Crystal  Symmetry  Case  Theory  Remark  Result
MoSeTe  -  two-dimensional (2D) nanosheet  revTPSS  doubtful  electron affinity χ 3.4 eV
WSTe  -  two-dimensional (2D) nanosheet  PBE+D3(BJ)  doubtful  ionization potential (IP) 4.3 eV
Au2PtPd  #187  3 + 3 superlattice  PET-OMat-S (machine-learned potential)  -  formation energy 0.0 eV atom⁻¹
CdF2  -  sheet, two layers, parallel, F over Cd  HSEsol  -  electron affinity χ 4.9 eV
MoCr  #65  3 + 3 superlattice  GGA-PBEsol  -  DOS within ~0.4 eV of EF 0.811 states/eV per atom; orientationally averaged unscreened plasma frequency 6.806 eV; bulk resistivity × MFP, directional mean 6.745 10⁻¹⁶ Ω m²
Cd3STeSe  #25  2 + 2 superlattice  HSE06@PBE  -  calculated Eg 1.2 eV
Li2Mg2BiAs  P21/m  2 + 2 superlattice  GGA-PBEsol  -  DOS within ~0.4 eV of EF 0.133 states/eV per atom
Ge2NbSiC2Sn2  #156  1 + 1 superlattice  GGA-PBEsol  -  formation energy 0.6 eV atom⁻¹
GaAlSc2O6  #146  -  GGA-PBEsol  doubtful  mh* (harmonic average over directions) 2.598 m_e
MoSTe  -  sheet, two layers, turned 180°, S over Te  r²SCAN  doubtful  electron affinity χ 3.3 eV
ordered CdSe0.5Te0.5  #156  -  HSE06@PBE  -  calculated Eg 0.8 eV
Cd2ZnSeSTe  Pmm2  1 + 1 superlattice  HSE06@PBE  -  calculated Eg 1.2 eV